At the DFT (PBE) level, Ta6CN2 (space group P-31m) (P-31m order with 67% unlike pairs) shows a DOS within ~0.4 eV of EF of 0.326 states/eV per atom and a ΔE vs. P312 order of 17.64 meV per atom.
According to DFT (PBEsol), InWN2 (space group P63/mmc) (remark: doubtful) has a DOS within ~0.4 eV of EF of 0.418 states/eV per atom.
At the DFT-LDA level, W2GeSiO8 (space group Cmm2) shows a DOS within ~0.4 eV of EF of 0.324 states/eV per atom.
According to RPBE, T2-V5B2Si has a DOS within ~0.4 eV of EF of 0.446 states/eV per atom.
According to DFT (PBEsol), HfVO4 (space group P21/c) (remark: doubtful) has a DOS within ~0.4 eV of EF of 0.422 states/eV per atom and a spin polarization near EF of 96.22 %.
At the r2SCAN+rVV10 level, V3AlC2 (space group P63/mmc) shows a DOS within ~0.4 eV of EF of 0.463 states/eV per atom.
According to DFT (PBEsol), W3Mo5N8 (space group P-3m1) ((0001) in-plane biaxial strain of -3%, no out-of-plane cell relaxation) has a DOS within ~0.4 eV of EF of 0.353 states/eV per atom, a strain-induced change in total energy of 56.58 meV per atom and a mean biaxial stress (tension positive) of -31.75 GPa.
According to DFT (PBE), Ga7CCl12 (space group R-3) has a DOS within ~0.4 eV of EF of 0.152 states/eV per atom.